First-principles data

Within DFT (r2SCAN), Ti5MoAl2 [I4/mmm] is found to have a first-neighbor distance r(Ti–Mo) of 2.74 Å, a d_NN(Ti–Ti) of 2.74 Å and a first-neighbor distance r(Ti–Al) of 2.80 Å.

Cl5MoSTl2 [I4mm] was studied in r2SCAN+U+rVV10, where its first-neighbor distance r(Mo–S) equals 2.15 Å, its first-neighbor distance r(Mo–Cl) equals 2.42 Å and its first-neighbor distance r(Tl–Cl) equals 3.40 Å.

Within DFT (r2SCAN), SrLaB12 [P4/mmm] is found to have a d_NN(B–B) of 1.67 Å, a first-neighbor distance r(La–B) of 3.06 Å and a first-neighbor distance r(Sr–B) of 3.06 Å.

NiPd9Ti2 [P4/mmm] was studied in DFT (r2SCAN), where its first-neighbor distance r(Ti–Pd) equals 2.67 Å, its d_NN(Pd–Pd) equals 2.73 Å and its first-neighbor distance r(Ni–Pd) equals 2.75 Å.